HSE06 gives Zn$_\text{Te}^{×}$ (site 3 of 3) in Cd$_7$ZnSe$_5$Te$_3$ (space group Pm) (32-atom cell) a calculated widest gap near the Fermi level of 0.621 eV and a calculated gap between filled and empty levels of 0.621 eV.

optB86b-vdW gives PdCu5Ag3 (space group Imm2) (remark: doubtful: it includes the strain energy of another functional's geometry) a formation energy of 0.04 eV per atom.

PBEsol predicts that TiMnO4 (space group I-4m2) has a calculated widest gap near the Fermi level of 0.213 eV and a calculated gap between filled and empty levels of 0.213 eV.

MACE-MPA-0 (machine-learned potential) predicts that a neutral W-on-Rh antisite (site 1 of 2) in MgWRh6 (space group P4/mmm) (32-atom cell, from the pure elements) has a formation energy of 0.62 eV.

r2SCAN+D3(BJ) gives Ge substituting for As in KNa2AsI6 (space group R3) (1 in 4) a net spin moment of the cell of 1 μB and a largest spin moment on one atom of 0.171 μB.

r2SCAN+rVV10 predicts that V$_\text{Co}^{×}$ in NbIrCo$_4$ (space group F-43m) (24-atom cell) has a density of states within about 0.4 eV of the Fermi level of 0.919 states/eV per atom, a spin polarisation near the Fermi level of -50.88 %, a net spin moment of the cell of 27.05 μB and a largest spin moment on one atom of 1.924 μB.

PBEsol+DMFT gives O substituting for F in Rb2NaTiF6 (space group Fm-3m) (1 in 24) a largest lasting moment of a d shell in the paramagnet of 0.974 μB and a largest instantaneous moment of a d shell of 1.219 μB.

HSE06 gives Pt$_\text{Ge}^{×}$ (next to 1 Ni and 8 Pt) in Pt$_5$NiGe$_3$ (space group Cm) (27-atom cell) a density of states within about 0.4 eV of the Fermi level of 0.309 states/eV per atom.

r2SCAN gives ScAuGa (space group Pnma) a density of states within about 0.4 eV of the Fermi level of 0.449 states/eV per atom.

r2SCAN predicts that Mn$_\text{Fe}$ in Fr$_3$FeF$_6$ (space group Fm-3m) (1 in 4) has a net spin moment of the cell of 19 μB and a largest spin moment on one atom of 4.173 μB.

r2SCAN+rVV10 predicts that Co$_\text{Cu}$ in LaCu$_2$Al$_3$ (space group P6/mmm) (1 in 18) has a substitution energy of 0.29 eV.

PET-OMat-S (machine-learned potential) predicts that Rh4PdGa5 (space group P4/mmm) has a shear modulus (Hill average) of 51.76 GPa, a Young's modulus (Hill average) of 140.5 GPa, an elastic constant C11 of 240.9 GPa, an elastic constant C12 of 109.6 GPa, an elastic constant C13 of 144.2 GPa and an elastic constant C33 of 197.7 GPa.

PBEsol gives Sc$_5$Pd$_4$Al (space group P4/mmm) a density of states within about 0.2 eV of the Fermi level of 0.657 states/eV per atom.

HSE06 gives Ga$_\text{Mo}$ in AlB2-type molybdenum diboride (1 in 8) a density of states within about 0.4 eV of the Fermi level of 0.349 states/eV per atom.

r2SCAN+rVV10 gives a (010) slab of ScCoP (space group Pnma) (3.7 Å film) an ionization energy of 3.44 eV.

r2SCAN gives a (11-20) slab of Ru$_2$CoAl$_3$ (space group P-3m1) (10.4 Å film) (remark: doubtful) a magnetic moment of 0.08 μB per atom.